Formula & Space group & Case & Theory & Result \\
\hline
AsCuMg & P4/nmm & Be incorporated on the Cu sublattice, 1 in 8 & SevenNet-0 (machine-learned potential) & substitution energy 0.4 eV \\
Ti4CN & Cmmm & neutral Ti vacancy (next to 1 C and 2 N), 24-atom cell & DFT (r2SCAN) & D(E) averaged from about 0.4 eV below to about 0.4 eV above E$_{F}$ 0.599 states/eV per atom \\